DFT results

With HSE06 hybrid DFT, we obtain for the Hf_Al–Hf_Al center in wurtzite AlN (charge -1, spin 1/2, about Cs symmetry, nucleus: N with 2 Al at 1.77 to 1.83 Å and 2 Hf at 2.09 Å, 2.09 Å from the atom with the most spin) (remark: the sign means little, as η is near 1) a quadrupole coupling eQVzz/h of ¹⁴N of -0.77 MHz and a field-gradient asymmetry η of 0.91.